Q: What does PBE+D3(BJ) give for MgCd3Zn2O6 (space group Cm)?
A: The average electron effective mass is 0.11 mₑ.

Q: What does DFT-LDA give for cesium potassium telluride (CsKTe) (space group F-43m)?
A: The average electron effective mass is 0.30 mₑ.

Task: estimate the DFT (PBEsol) result for TaNbO5 (space group I4mm).
Answer: average electron effective mass 0.39 mₑ

Task: estimate the LAK result for n = 2 Ruddlesden–Popper Ti₂Sr₃O₇ (-2.4% strain along [110], no Poisson relaxation).
Answer: average electron effective mass 0.67 mₑ

Task: estimate the DFT (PBE) result for hafnium titanium oxide (HfTi₃O₈) (space group C2/m) (biaxial ε_∥ = -1%, (100) plane) (remark: doubtful).
Answer: average electron effective mass 0.90 mₑ

Task: estimate the mBJ result for barium tin fluoride (BaSnF₆) (space group R-3) (biaxial ε_∥ = -0.75%, (0001) plane).
Answer: average electron effective mass 0.95 mₑ

Task: estimate the AM05 result for KLaHf2O6 (space group P4/mmm) (remark: doubtful).
Answer: average electron effective mass 0.60 mₑ

Task: estimate the DFT (PBE) result for SnSiO4 (space group Pmn21) (+0.5% biaxial strain in the (001) plane).
Answer: average electron effective mass 0.28 mₑ

Q: What does DFT-LDA give for magnesium zinc oxide (Mg₂ZnO₃) (space group P-3m1) (+1.6% strain along [1-100], no Poisson relaxation)?
A: The average electron effective mass is 0.30 mₑ.

Q: What does AM05 give for ilmenite-type TiMnO₃?
A: The average electron effective mass is 2.29 mₑ.

Q: What does DFT (PBEsol) give for Mg₃GeZn₂O₆ (space group P1)?
A: The average electron effective mass is 0.43 mₑ.

Q: What does DFT (PBE) give for silver bismuth niobium oxide (AgBiNb₄O₁₂) (space group P-1)?
A: The average electron effective mass is 3.59 mₑ.